formula & case & functional & remark & Al 2p3/2 relative binding energy (substrate line set to zero) [eV] \\
\hline
hydroxylated α-Al2O3(0001), with 15.3 bridging OH per nm² & surface Al atom (bonded to 5 O; 1.4 Å below the adsorbate-free surface's top heavy atom) beside intact adsorbed BCl3, coverage 0.73 per nm² & PBEsol ΔSCF on r2SCAN+rVV10 geometries & its lab check passed, but had no case like this; a bond of the surface opens & 0.48 \\